Simulation summary

formula & space group & theory & E$_{form}$ [eV per atom] \\
\hline
Ge3 Se2 Te1 & C2/m & r2SCAN+rVV10 & -0.2 \\